| compound | symmetry | theory | remark | net spin moment [μB/atom] |
|---|---|---|---|---|
| monoclinic Zn3Se3·8H2O | P2_1, #4 | DFT-r2SCAN | - | 0.00 |
| tetragonal Ni2PdBe2 | P4/mmm, #123 | DFT-r2SCAN | - | 0.00 |
| monoclinic CdTiGeO5 | C2/c, #15 | DFT-r2SCAN | - | 0.00 |
| NdBi2O4Cl | P4/mmm | r2SCAN+rVV10 | 4f moments left out | 0.00 |